Within LAK on r²SCAN geometries, an In atom (neighbours O at 2.13, 2.15, 2.15, 2.21 and 2.37 Å; nearest metal Ga at 3.00 Å; 5.47 Å from the defect) at an O vacancy holding one H (charge 0; as H on metal; the missing O was bonded to 2 Ga and 1 Zn; nearest metals Ga at 1.7 Å, Ga at 1.8 Å, Zn at 3.1 Å, Zn at 3.4 Å and In at 3.8 Å) in a-InGaZnO₄ (low density, 5.24 g/cc) (remark: a learned potential made the glass; this form is never the stable one in HSE06) is found to have a s-projected atomic spin population (PAW sphere) of 0.001 electrons, a p-orbital spin population in the atom's PAW sphere of 0.000 electrons and a d contribution to the atomic spin moment inside the PAW sphere of 0.000 electrons.